Calculated properties

Compound & Space group & Case & Theory & Remark & Result \\
\hline
rubidium palladium hydride Rb$_{3}$PdH$_{5}$ & P4/mbm & Va$_{H}$ defect, site 2b, x/a = 0, y/b = 0, z/c = 0.5 & r²SCAN with HSE06 band edges & further charges may be stable & PL FWHM (300 K, hole capture, initial charge 0) 0.48 eV \\
LaSmNBr$_{3}$ & C2/m & - & r²SCAN+rVV10 & - & Sm–N nearest-neighbor distance 2.30 angstrom; La–N nearest-neighbor distance 2.45 angstrom; Sm–Br nearest-neighbor distance 2.95 angstrom; La–Br nearest-neighbor distance 3.04 angstrom \\